Q: What does transition-state theory on PBEsol with r2SCAN+rVV10's prefactor give for a single Cl adatom on the Cu(111) surface (remark: the same calculation in r2SCAN+rVV10 missed its lab check on barriers; only a scale, as the barrier is under 3 kT)?
A: The hopping rate per path in the easiest direction at 100 °C is 1.3e+11 s⁻¹, the hopping rate per path in the easiest direction at 250 °C is 3e+11 s⁻¹ and the hopping rate per path in the easiest direction at 400 °C is 4.7e+11 s⁻¹.